{"formula": "spinel Ti₂CuS₄", "case": "As-for-S substitution, dopant: As, 6.25%", "xc": "DFT (PBEsol)", "remark": "doubtful", "density of states within about 0.4 eV of the Fermi level [states/eV per atom]": 0.421}
{"formula": "umangite (Cu₃Se₂)", "case": "Cl-for-Se substitution, dopant: Cl, 12.5%", "xc": "DFT (PBEsol)", "density of states within about 0.4 eV of the Fermi level [states/eV per atom]": 0.489}
{"formula": "Zn₃Rb₂GeAs₄", "sg": "C222", "case": "S-for-As substitution, dopant: S, 25%", "xc": "DFT (r2SCAN)", "density of states within about 0.4 eV of the Fermi level [states/eV per atom]": 0.147}
{"formula": "ordered PtGe₀.₃₇₅Si₀.₆₂₅", "sg": "Pm", "case": "Ga-for-Ge substitution (next to 2 Ge and 6 Pt), 1 out of 6", "xc": "optB88-vdW", "density of states within about 0.4 eV of the Fermi level [states/eV per atom]": 0.257}
{"formula": "CrB-type CaSi", "case": "Ga-for-Si substitution, dopant: Ga, 25%", "xc": "DFT (PBEsol)", "density of states within about 0.4 eV of the Fermi level [states/eV per atom]": 0.382}
{"formula": "rock-salt TiN", "sg": "Fm-3m", "xc": "DFT (PBE)", "density of states within about 0.4 eV of the Fermi level [states/eV per atom]": 0.414}
{"formula": "ordered W₀.₅Mo₀.₅Ge₀.₅Si₁.₅", "sg": "P4mm", "case": "neutral W on the Mo site, simulation box of 24 atoms", "xc": "WC", "density of states within about 0.4 eV of the Fermi level [states/eV per atom]": 0.159}
{"formula": "AlSc₂", "sg": "P6₃/mmc", "xc": "DFT (PBE)", "remark": "doubtful", "density of states within about 0.4 eV of the Fermi level [states/eV per atom]": 1.067}
{"formula": "Na₆GeSe", "sg": "P6̄m2", "case": "neutral Na-site vacancy (11-fold site), simulation box of 24 atoms", "xc": "DFT (PBE)", "density of states within about 0.4 eV of the Fermi level [states/eV per atom]": 0.246}
{"formula": "WSiC₂", "sg": "P6₃mc", "xc": "RPBE", "density of states within about 0.4 eV of the Fermi level [states/eV per atom]": 0.389}
{"formula": "CuW", "sg": "P4/mmm", "xc": "vdW-DF-cx", "density of states within about 0.4 eV of the Fermi level [states/eV per atom]": 0.712}
{"formula": "GaInAl₂N₃As", "sg": "Amm2", "xc": "DFT (LDA)", "remark": "doubtful: the k-mesh, or the interpolation on it, may be too coarse", "density of states within about 0.4 eV of the Fermi level [states/eV per atom]": 0.086}
{"formula": "AlAu", "sg": "P2₁/m", "xc": "DFT (PBE)", "density of states within about 0.4 eV of the Fermi level [states/eV per atom]": 0.261}
{"formula": "Si₃C", "sg": "P3m1", "case": "neutral Si-site vacancy (site 1 of 9), simulation box of 36 atoms", "xc": "DFT (PBEsol)", "density of states within about 0.4 eV of the Fermi level [states/eV per atom]": 0.200}
{"formula": "HfTeS2", "sg": "P21/m", "case": "neutral Hf vacancy, 32-atom cell", "xc": "DFT (PBE)", "remark": "doubtful", "density of states within about 0.4 eV of the Fermi level [states/eV per atom]": 0.246}
{"formula": "AuCuY₂", "sg": "Fm3̄m", "xc": "WC", "density of states within about 0.4 eV of the Fermi level [states/eV per atom]": 0.699}
{"formula": "HfCoNiSi2", "sg": "I-4m2", "xc": "optB86b-vdW", "density of states within about 0.4 eV of the Fermi level [states/eV per atom]": 0.629, "spin polarisation near the Fermi level [%]": 0.76, "largest spin moment on one atom [μB]": 0.379}
{"formula": "NbTa₂N₃", "sg": "Amm2", "case": "Cl-for-N substitution (next to 2 Nb and 4 Ta), 1 out of 15", "xc": "LAK", "density of states within about 0.4 eV of the Fermi level [states/eV per atom]": 0.190}
{"formula": "TiHfCN", "sg": "R-3m", "case": "neutral C vacancy, 32-atom cell", "xc": "DFT (r2SCAN)", "density of states within about 0.4 eV of the Fermi level [states/eV per atom]": 0.304}
{"formula": "Al₂Ga₂N₃As", "sg": "P3m1", "case": "neutral Ga-site vacancy (next to 4 N), simulation box of 32 atoms", "xc": "DFT (PBE)", "remark": "doubtful", "density of states within about 0.4 eV of the Fermi level [states/eV per atom]": 0.083}
{"formula": "hexagonal close-packed Al (101̄0)", "case": "14.8 Å slab", "xc": "WC", "density of states within about 0.4 eV of the Fermi level [states/eV per atom]": 0.440}
{"formula": "V2SbTeS", "sg": "P21/m", "xc": "DFT (PBEsol)", "density of states within about 0.4 eV of the Fermi level [states/eV per atom]": 0.620}
{"formula": "Bi₃Ba₄", "sg": "I4̄3d", "case": "Pb-for-Bi substitution, 1 out of 12", "xc": "DFT (PBEsol)", "remark": "doubtful", "density of states within about 0.4 eV of the Fermi level [states/eV per atom]": 0.652}
{"formula": "Bi₂Se", "sg": "P3̄m1", "xc": "DFT (PBEsol)", "remark": "doubtful", "density of states within about 0.4 eV of the Fermi level [states/eV per atom]": 0.436}
{"formula": "In₂NAs", "sg": "R3m", "case": "C-for-N substitution, ε_biaxial = -2%, strain plane (0001) in the ordered-cell basis, doping level 1/7", "xc": "DFT (r2SCAN)", "density of states within about 0.4 eV of the Fermi level [states/eV per atom]": 0.149}
{"formula": "Re₂YSiC", "sg": "Cmcm", "xc": "DFT (PBEsol)", "density of states within about 0.4 eV of the Fermi level [states/eV per atom]": 0.484}
{"formula": "ordered NiGe₀.₅Si₀.₅", "sg": "Pmm2", "case": "neutral H interstitial, simulation box of 32 atoms", "xc": "DFT (PBE)", "density of states within about 0.4 eV of the Fermi level [states/eV per atom]": 0.448}
{"formula": "BaAlGe", "sg": "P-6m2", "case": "Zn substituting for Al, under +2.25% of biaxial strain in the (0001) plane (on the ordered crystal's own axes), 1 in 8", "xc": "DFT (PBE)", "density of states within about 0.4 eV of the Fermi level [states/eV per atom]": 0.535}
{"formula": "GaW₃N", "sg": "Pm3̄m", "case": "S-for-N substitution, dopant: S, 25%", "xc": "DFT (PBE)", "density of states within about 0.4 eV of the Fermi level [states/eV per atom]": 0.446}
{"formula": "ilmenite TiCoO₃", "xc": "DFT (PBE)", "remark": "doubtful", "density of states within about 0.4 eV of the Fermi level [states/eV per atom]": 0.458}
{"formula": "Au₂Na", "sg": "Fd3̄m", "case": "Zn-for-Au substitution, 1 out of 16", "xc": "DFT (PBE)", "remark": "doubtful: the k-mesh, or the interpolation on it, may be too coarse", "density of states within about 0.4 eV of the Fermi level [states/eV per atom]": 0.263}
{"formula": "MoTiN", "sg": "P31m", "case": "neutral N-site vacancy (site 1 of 2), simulation box of 27 atoms", "xc": "DFT (LDA)", "density of states within about 0.4 eV of the Fermi level [states/eV per atom]": 0.576}